DFT results

InGaZnO4 (amorphous, low density, 5.53 g/cm³), O atom (bonded to 2 In, 1 Ga and 1 Zn at 1.80 to 2.48 Å), quenched, defect-free, sample ID 5 | r²SCAN (remark: such values missed their lab check; a learned potential made the glass) | ¹⁷O QCC (C_Q) 2.78 MHz | asymmetry ηQ of the quadrupole coupling tensor 0.71